CuMn₃ [Pmmn, #59], -2.25% uniaxial strain along [001], other dimensions held by PBEsol (remark: doubtful) → magnetic moment per atom 0.13 Bohr magnetons per atom
CoTeMoO6 [P21212] by TASK (remark: not the ground state) → magnetic moment per atom 0.33 Bohr magnetons per atom
WCuCa₂O₆ [C2/m, #12], on the lattice of Sr2CuWO6 by r2SCAN → magnetic moment per atom 0.10 Bohr magnetons per atom
MnWN2 [P63/mmc] by LDA → magnetic moment per atom 0.55 Bohr magnetons per atom
AlFe₃ [Fm3̄m, #225], -0.75% uniaxial strain along [110] by HSE06 → magnetic moment per atom 1.99 Bohr magnetons per atom; vs lab value: unstrained AlFe3 (Fm-3m): saturation moment per atom 1.3 μB
BaMn2Ge2 [I4/mmm], spins alternating (100) planes by r2SCAN → magnetic moment per atom 0.00 Bohr magnetons per atom
Fe₅Si [P6̄2m, #189], +1% biaxial strain in the (0001) plane, other dimensions held by OFR2 → magnetic moment per atom 1.11 Bohr magnetons per atom
BiCu₂NdO₂Se₂ [P4mm, #99] by MGGAC → magnetic moment per atom 0.38 Bohr magnetons per atom
SnCu₂SiF₁₂ [P1̄, #2] by HSE06 → magnetic moment per atom 0.12 Bohr magnetons per atom
Ni₂FeTe₄ [C2/m, #12] by AM05 → magnetic moment per atom 0.08 Bohr magnetons per atom
CoVTa₅Sb [Pmm2, #25] by r²SCAN+rVV10 → magnetic moment per atom 0.32 Bohr magnetons per atom
AlPtCoTa [F4̄3m, #216] by SCAN → magnetic moment per atom 0.47 Bohr magnetons per atom
Cr₂LaSi₂ [I4/mmm, #139], +1.6% uniaxial strain along [110], other dimensions held by BEEF-vdW → magnetic moment per atom 0.00 Bohr magnetons per atom
CrPt9Ag2 [P4/mmm], spins alternating (001) planes by PBEsol → magnetic moment per atom 0.00 Bohr magnetons per atom
Sr3MnFeO7 [I4mm] by HSE12s → magnetic moment per atom 0.58 Bohr magnetons per atom
In₅Cu₃Co₂ [P3m1, #156] by PBEsol → magnetic moment per atom 0.17 Bohr magnetons per atom
CoNb2O6 [C2/m] by LDA → magnetic moment per atom 0.33 Bohr magnetons per atom
Co₂Ir₃W [C2/m, #12] by r2SCAN → magnetic moment per atom 0.58 Bohr magnetons per atom
FeCo2Ni [I-4m2], +0.8% biaxial strain in the (001) plane by PBEsol → magnetic moment per atom 1.58 Bohr magnetons per atom
In₃AuNd [I4mm, #107] by mBEEF → magnetic moment per atom 0.74 Bohr magnetons per atom
VTaSi₆C₈ [Pm, #6], +3% uniaxial strain along [100], other dimensions held by PBEsol → magnetic moment per atom 0.05 Bohr magnetons per atom
Pd₃Co₅ [R3m, #160] by OFR2 → magnetic moment per atom 1.24 Bohr magnetons per atom
CrI2 [Cmc21] by LDA → magnetic moment per atom 1.33 Bohr magnetons per atom
BiCu₂SrF₈ [P1̄, #2] by r2SCAN → magnetic moment per atom 0.08 Bohr magnetons per atom
SrFeCr2O8 [P-3m1], -1% uniaxial strain along [11-20] by HSE06 → magnetic moment per atom 0.33 Bohr magnetons per atom
NiScO₃ [Pnma, #62], spins alternating (001) planes by PBEsol → magnetic moment per atom 0.00 Bohr magnetons per atom
CoNa₂Se₂ [Ibam, #72], spins up-up-down by BEEF-vdW → magnetic moment per atom 0.20 Bohr magnetons per atom
PdNiCo₁₀Mn₈ [I4/mmm, #139] by PBEsol → magnetic moment per atom 1.70 Bohr magnetons per atom
D019 GaFe₃ by MS-PBEl → magnetic moment per atom 1.69 Bohr magnetons per atom
GaFe₃N [Cmcm, #63], +1.5% biaxial strain in the (001) plane by PBEsol → magnetic moment per atom 0.89 Bohr magnetons per atom
NiCoFe₁₄ [I4/mmm, #139], +1% biaxial strain in the (001) plane by PBEsol → magnetic moment per atom 2.24 Bohr magnetons per atom
MnLiCs₂Cl₆ [Fm3̄m, #225] by PBEsol → magnetic moment per atom 0.40 Bohr magnetons per atom